Calculated properties

optB88-vdW//r2SCAN+rVV10 gives the reaction Hf(MeCp)2Me(OMe) → Hf(MeCp)2(OMe)* + Me* (Hf(MeCp)2Me(OMe) = methoxo(methyl)bis(methylcyclopentadienyl)hafnium) at a full inhibitor layer of acetylacetone (enol) (bound by Hacac → C5H7O2* + ½ H2; 2.5 per nm²) on bare Ru(0001) surface (slab cell with a surface area of 1.57 nm²) (remark: not checked against measurements; from a constrained structure, not a true saddle) an ETS − E(separated reactants) of -0.06 eV, an activation barrier from the adsorbed state of 1.14 eV and an increase in TS energy caused by the inhibitor, relative to the uninhibited surface, each at its best site of 1.25 eV.
rev-vdW-DF2//r2SCAN+rVV10 gives the reaction [C2H3O2]* + Ta(NMe2)5 → NMe2* + [C2H3O2]Ta(NMe2)4 (Ta(NMe2)5 = pentakis(dimethylamido)tantalum) at a full inhibitor layer of acetic acid (bound by AcOH + OH* → C2H3O2* + H2O; 3.4 per nm²), less one molecule per cell, on OH-terminated amorphous SiO2 (4.1 OH nm⁻²) (slab cell with a surface area of 1.45 nm²) (remark: not checked against measurements; an unconfirmed saddle; one patch of a glass that a learned potential made; the slab has a lower form) an ETS − E(separated reactants) of 0.75 eV and an activation barrier from the adsorbed state of 1.47 eV.
optB88-vdW//r2SCAN+rVV10 gives the reaction Hf(OiPr)4 → Hf(OiPr)3* + OiPr* (Hf(OiPr)4 = tetraisopropoxohafnium) at a full inhibitor layer of butanethiol (bound by BuSH → C4H9* + S* + ½ H2; 2.7 per nm²), less one molecule per cell, on bare W(110) surface (slab cell with a surface area of 1.48 nm²) (remark: not checked against measurements; a higher saddle may lie on the way; an unconfirmed saddle; the inhibitors move aside, over an unknown barrier) an ETS − E(separated reactants) of -1.40 eV, an activation barrier from the adsorbed state of 0.81 eV and an increase in TS energy caused by the inhibitor, relative to the uninhibited surface, each at its best site of 1.66 eV.
HSE06-D3(BJ)//r2SCAN+rVV10 gives the reaction O-H* + MoO2Cl2 → O-MoO2Cl* + HCl at a full inhibitor layer of butyl(dimethylamino)dimethylsilane (bound by SiMe2(nBu)(NMe2) + H* → SiC6H15* + C2H7N; 2.7 per nm²), less one molecule per cell, on OH-terminated amorphous Al2O3 (7.2 OH nm⁻²) (slab cell with a surface area of 1.11 nm²) (remark: not checked against measurements; one patch of a glass that a learned potential made; the reference layer relaxed to a lower form; the slab has a lower form) an ETS − E(separated reactants) of -0.28 eV, an activation barrier from the adsorbed state of 0.87 eV, a reaction energy with the products still adsorbed, referenced to the separated reactants of -0.82 eV and an energy of the separated products relative to the separated reactants of -0.58 eV.